DFT results

PBEsol, for the best-conducting or the mean polarisation gives Mg2Ru2Al (I4/mmm) (wavelength: 633, thickness: 10) (remark: above a zero of ε1 at 2.59 eV that is too damped to count) an Epl of the lowest plasmon mode (best-conducting or average polarization) of 18.43 eV. PET-MAD, harmonic (on a structure that the potential relaxed and DFT didn't) gives AgAuBr4 (I4/mcm) (element: Ag) a lowest Γ-point optical phonon frequency from a machine-learned potential (negative if imaginary) of 23 cm-1, a highest zone-centre mode wavenumber from an ML force field neglecting LO/TO splitting of 222 cm-1, a MLIP-predicted frequency of the softest cell-doubling mode (negative for an unstable mode) of 21 cm-1, a frequency of the most unstable phonon mode with a machine-learned interatomic potential (negative, or 0 if all modes are stable) of 0 cm-1, a highest phonon wavenumber calculated with a machine-learning force field of 232 cm-1 and an average phonon frequency from a machine-learning interatomic potential of 97 cm-1. r²SCAN+rVV10 predicts that GaAlF6 (R-3) has a low-frequency dielectric constant of 5.4. DFT (r2SCAN) predicts that MnIr4 (I4/m) has a largest site-resolved magnetic moment of 3.54 Bohr magnetons, a magnetic polarization J of 0.00 T, an unsigned degree of spin polarisation at EF of 0.0 % and an energy advantage of parallel spin alignment over the best alternative arrangement of -109 meV per magnetic atom. DFT (r2SCAN) predicts that BaTa2O6 (Pbam) has a formation energy per atom of -3.28 eV atom⁻¹. r²SCAN+rVV10 gives KSb2 (C2/m) a mass density of 4.46 g/cm^3, a signed distance to the hull of all other phases (positive above) of -11 meV/atom and a crystal binding energy relative to isolated atoms of 2.56 eV atom⁻¹. r²SCAN+rVV10 predicts that Cs2GeCl6 (Fm-3m) has a mass density of 3.50 g/cm^3, a signed distance to the hull of all other phases (positive above) of -62 meV/atom and a crystal binding energy relative to isolated atoms of 3.24 eV atom⁻¹. Experiment gives it a density of 3.45 g/cm³ ((NH4)2PtCl6 type, single crystal). r²SCAN+rVV10 gives RbHgAuSe2 (Cmme) a mass density of 7.32 g/cm^3, a signed distance to the hull of all other phases (positive above) of 26 meV/atom and a crystal binding energy relative to isolated atoms of 2.74 eV atom⁻¹. hybrid DFT (HSE06) gives Lu3Sc2Ga3O12 (Ia-3d) a calculated VBM–CBM gap of 5.54 eV. r²SCAN, Reuss's bound at 300 K gives TbFeC2 (Amm2) a BR (300 K, r2SCAN) of 140.9 GPa. PBEsol, from the optical spectrum predicts that LiMg2Au (Fm-3m) (wavelength: 633, thickness: 10) has an ωp,intra of 7.33 eV. r²SCAN+rVV10 predicts that KAsF6 (P3m1) has a net magnetic moment μ of 0.00 μB/atom. r²SCAN+rVV10 predicts that Ba4HgBi2 (I4/mcm) has a largest site-resolved magnetic moment of 0.13 Bohr magnetons, a magnetic polarization J of 0.05 T, an unsigned degree of spin polarisation at EF of 23 % and an energy advantage of parallel spin alignment over the best alternative arrangement of 36 meV per magnetic atom. r²SCAN+rVV10 gives Li3PH(BH4) (Cm) a net magnetic moment μ of 0.00 μB/atom. hybrid DFT (HSE06) predicts that K3CuMo2O8 (C2/c) has a calculated smallest direct band-gap energy Eg,dir of 3.26 eV. r²SCAN+rVV10 gives PbCdI4 (C2/m) a mass density of 5.82 g/cm^3, a signed distance to the hull of all other phases (positive above) of 16 meV/atom and a crystal binding energy relative to isolated atoms of 2.41 eV atom⁻¹. DFT (r2SCAN) gives CuZnAl3Sb4 (P-42m) a calculated VBM–CBM gap of 0.00 eV. hybrid DFT (HSE06) gives MgSc2F8 (Amm2) a calculated VBM–CBM gap of 7.03 eV. r²SCAN+rVV10 predicts that CaTe2Br (Cmcm) has a range of the plasma energy ħω_p over all directions (highest minus lowest) of 7.92 eV. DFT (r2SCAN) gives Yb3Ag11 (Amm2) a signed distance to the hull of all other phases (positive above) of 36 meV/atom and a DOS at the Fermi level of 0.60 per eV per atom. DFT (r2SCAN) predicts that La2Au (Cmcm) has a mass density of 8.17 g/cm^3, a signed distance to the hull of all other phases (positive above) of 45 meV/atom, a crystal binding energy relative to isolated atoms of 4.35 eV atom⁻¹ and a DOS at the Fermi level of 1.07 per eV per atom. DFT-PBEsol gives LiMgIrAl (F-43m) an electrical resistivity due to phonon scattering at room temperature along the least resistive direction, with spin-orbit interaction of 6.79 uOhm cm, a maximum-to-minimum directional resistivity ratio including the spin-orbit interaction of 1, an electrical resistivity due to phonon scattering at 77 K in the Ziman approximation, with spin-orbit interaction of 1.00 uOhm cm, a phonon-limited temperature coefficient of resistivity α (300 K, SOC included) of 0.38 % per K, an electron transport lifetime τtr at room temperature (Drude model, SOC included) of 17.6 fs and a ħω_p (PBEsol+SOC) of 6.39 eV. an optimally tuned hybrid (PBE-based, with a spin-orbit correction) predicts that Li2TiGeB2O8 (I-4) has a calculated Eg^dir − Eg (optimally tuned hybrid) of 0.15 eV. DFT-PBE gives LaAuPb2 (P4/nmm) a formation energy per atom of -0.51 eV atom⁻¹. DD-r²SCANH gives KCl3 (Pnma) a calculated VBM–CBM gap of 5.38 eV. DFT (r2SCAN) predicts that PtAg3 (Pm-3m) has a lowest Drude plasma frequency in any crystal direction of 7.18 eV, a free-carrier plasma frequency along the direction where it is highest of 7.18 eV, a root-mean-square Fermi speed ⟨v_F²⟩^(1/2) of 10.34 10⁵ m/s, a ρλ product of 10.6 10⁻¹⁶ Ω m², a ρλ along the best axis of 10.6 10⁻¹⁶ Ω m² and a ρλ figure of merit along the least favorable axis of 10.6 10⁻¹⁶ Ω m². HSE06, on the structure from r²SCAN, of the electrons alone, at long wavelengths gives KZnH3 (R3m) a refractive index n (HSE06) of 1.735 and a Δn (HSE06) of 0.090. DFT (r2SCAN) predicts that SrLaIrN2 (I4mm) has a mass density of 8.09 g/cm^3, a signed distance to the hull of all other phases (positive above) of 104 meV/atom, a crystal binding energy relative to isolated atoms of 5.42 eV atom⁻¹ and a DOS at the Fermi level of 0.15 per eV per atom. r²SCAN's bands fitted to HSE06's (with spin-orbit coupling) gives GeP2 (Pmc21) (temperature: 300, bands: hse06, carriers: holes, doping: 19) an E_CBM − E_VBM of the bands used (HSE06+SOC) of 2.00 eV. DFT (r2SCAN) gives Sm3SbO7 (Amm2) a mass density of 7.43 g/cm^3 and a signed distance to the hull of all other phases (positive above) of 10 meV/atom. anisotropic Eliashberg theory in PBEsol gives CaPdCd2 (Cmcm) a superconducting critical temperature Tc (anisotropic Migdal–Eliashberg) of 0.0 K. r²SCAN, for the best-conducting or the mean polarisation predicts that SrCu4P2 (R-3m) (remark: above a zero of ε1 at 0.75 eV that is too damped to count) has an Epl of the lowest plasmon mode (best-conducting or average polarization) of 15.37 eV.